{"formula": "the reaction C2* → 2 C* on Mo(111)", "xc": "rev-vdW-DF2", "remark": "this method missed its lab check", "activation barrier relative to the adsorbed reactant [eV]": 2.05}
{"formula": "alpha-alumina", "case": "nearest-neighbor Si_{Al}–O_{i} pair, most stable configuration of each charge state", "xc": "r2SCAN", "remark": "not checked against measurements", "lowest principal value of the force dipole tensor at defect charge q = +1, Fermi level at the top of the valence band (positive when it dilates the crystal) [eV]": 4.9, "middle eigenvalue of the elastic dipole tensor, charge state +1, EF at the valence band maximum (positive for lattice expansion) [eV]": 10.9, "largest principal value of the elastic dipole tensor in charge state +1 with the Fermi level at the VBM (positive for lattice expansion) [eV]": 22.0}
{"formula": "Al2SiO5 (amorphous)", "case": "reaction Si-O + NH3 → Si-NH2 + H-O of one molecule with one Si-O bond, averaged over 3 representative bonds", "xc": "PBE0-D3(BJ) on r2SCAN+rVV10 geometries", "remark": "barely checked against measurements; a learned potential made the glass; probably about 0.2 eV too low, to judge by coupled cluster on molecules; the search is unsure in glasses with a metal; at some sites the attacked bond doesn't fully break; at some sites a higher saddle may lie on the way", "E(TS) − E(free molecule) − E(empty glass) [eV]": 2.11}
{"formula": "one aluminum atom incorporated at the nickel lattice site 1.4 Å below the NiAl (100) surface terminated by aluminum", "xc": "rev-vdW-DF2", "Al height above the topmost atoms of the clean surface [angstrom]": -1.21, "Al displacement from the ideal lattice site [angstrom]": 0.15, "nearest-neighbor Al–Ni distance [angstrom]": 2.55, "d(Al–nearest Al) [angstrom]": 2.63, "partial charge on Al from Bader analysis [e]": 0.61, "maximum relaxation distance of any host atom [angstrom]": 0.40}
{"formula": "α-silicon nitride", "case": "Be_{Si} center, 6c site, 4-fold coordinated by nitrogen, average site–N distance 1.73 Å", "xc": "r2SCAN", "nearest-neighbour Be–N distance, charge state 0 [angstrom]": 1.70, "Be off-site displacement, q = 0 [angstrom]": 0.02, "nearest-neighbour Be–N distance, charge state -1 [angstrom]": 1.71, "Be off-site displacement, q = -1 [angstrom]": 0.05, "nearest-neighbour Be–N distance, charge state -2 [angstrom]": 1.72, "Be off-site displacement, q = -2 [angstrom]": 0.01}
{"formula": "amorphous HfO2 with 6.7 OH/nm²", "case": "reaction O-H* + HfCp2Cl2 → O-Hf(C5H5)Cl2* + CpH (HfCp2Cl2 = dichlorobis(cyclopentadienyl)hafnium) at a full inhibitor layer of bis(dimethylamino)dimethylsilane (bound by SiMe2(NMe2)2 + H* → SiC4H12N* + C2H7N; 1.7 per nm²), less one molecule per cell,, 1.19 nm² surface unit cell, gas-phase pressure of 10 Pa", "xc": "transition-state theory on r2SCAN+rVV10", "remark": "not checked against measurements; from a constrained structure, not a true saddle; one patch of a glass that a learned potential made; with estimated vibrations", "lg(r_net / s⁻¹) per site, competing pathways excluded, T = 150 °C": -14.9, "lg(r_net / s⁻¹) per site, competing pathways excluded, T = 250 °C": -11.8, "lg(r_net / s⁻¹) per site, competing pathways excluded, T = 350 °C": -10.2}
{"formula": "amorphous SiO2 with 4.1 OH/nm²", "case": "HfCl4 adsorbed on a full inhibitor layer of 2,2,6,6-tetramethyl-3,5-heptanedione (enol) (bound by Hthd + OH* → C11H19O2* + H2O; 1.4 per nm²), less one molecule per cell,, 1.45 nm² periodic slab model", "xc": "HSE06-D3(BJ)//r2SCAN+rVV10", "remark": "not checked against measurements; one patch of a glass that a learned potential made; the slab has a lower form", "ΔE_ads for the molecularly adsorbed state (negative = stable) [eV]": -1.55}
{"formula": "gaseous MoH(CO)5", "case": "name: pentacarbonylhydridomolybdenum", "xc": "ωB97M-V//ωB97X-D3(BJ)", "ground-state multiplicity": 2}
{"formula": "wurtzite GaN co-doped with Be (4.17% of cation sites) and Sn (4.17% of cation sites)", "case": "cell and ions relaxed to zero stress, one Ga44Be2Sn2N48 SQS cell, single ferroelectric domain", "xc": "r2SCAN+rVV10", "remark": "this method missed its lab check", "d33 [pm/V]": 2.7, "d31 [pm/V]": -1.4, "d15 [pm/V]": -3.2, "effective piezoelectric coefficient d33,f of a clamped film along c [pm/V]": 2.02}
{"formula": "hydrogenated amorphous silicon carbonitride (a-SiCN:H, 21 at.% H, Si46N32C26H28 cell)", "case": "reaction Si-H + HF → Si-F + H2 of one molecule with one Si-H bond, cleavage of one 1.47 Å bond chosen for a low-lying transition state, between an attacked Si bonded to 1 H, 2 N and 1 C and a leaving H bonded to 1 Si", "xc": "rev-vdW-DF2 on r2SCAN+rVV10 geometries", "remark": "not checked against measurements; the glass is a bond-switching model; this glass's gap and easiest reactions may be those of defects", "relative energy ΔE of the reactant complex (free gas + empty glass = 0) [eV]": -0.09}
{"formula": "free pair of neutral arsenic and tellurium atoms", "case": "putative electronic ground state", "xc": "scalar-relativistic r2SCAN", "energy gap between the two lowest electronic configurations found at 0.8 Å [eV]": 0.31, "energy gap between the two lowest electronic configurations found at 0.9 Å [eV]": 0.85}
{"formula": "Pbcn-HfO2 containing 6.25 at.% Ta (cation basis) and 3.12 at.% N (anion basis)", "case": "cell and ions relaxed to zero stress, single Hf30Ta2O62N2 SQS cell", "xc": "r2SCAN+rVV10", "remark": "not checked against measurements", "shortest axis of the pseudocubic unit cell [angstrom]": 4.893, "intermediate pseudocubic lattice parameter [angstrom]": 5.194, "longest pseudocubic axis [angstrom]": 5.714}
{"formula": "amorphous In-Ga oxide (In:Ga = 1:5)", "case": "In atom (bonded to 6 O at 2.12 to 2.40 Å), defect-free, quenched sample 2", "xc": "HSE06 on r2SCAN geometries", "remark": "such values missed their lab check, which had only other elements; a learned potential made the glass", "¹¹⁵In quadrupolar coupling constant C_Q [MHz]": 164}
{"formula": "wurtzite AlN with La on 16.7% of the cation sites", "case": "(0001) film at +1% biaxial strain, one quasi-random Al40La8N48 cell, uniform polarization reversal through the layered hexagonal structure", "xc": "PBEsol", "remark": "not checked against measurements", "energy barrier to polarisation reversal, ΔEb [meV per formula unit]": 370.5, "energy of the polarization-reversed state with respect to the starting state, for a fixed dopant arrangement [meV per formula unit]": 10.1, "half the switched polarization along c [μC cm⁻²]": 116.6}
{"formula": "substitutional N at the O site in a-InGaZnO with In:Ga:Zn = 4:1:1", "case": "at an O site with original In–O bond lengths of 2.14, 2.18, 2.24 and 2.40 Å", "xc": "HSE06 (relaxed in HSE06)", "remark": "a learned potential made the glass; not checked against measurements, and a related check on crystals missed; one site in one model", "effective two-electron correlation energy (U_eff) [eV]": 0.00}
{"formula": "gas-phase reaction ZnCl2(NMe3) → ZnCl2 + NMe3", "xc": "CCSD(T)//PBE0-D3(BJ)", "remark": "not checked against measurements", "bond dissociation enthalpy at 298 K [kJ mol⁻¹]": 116.5}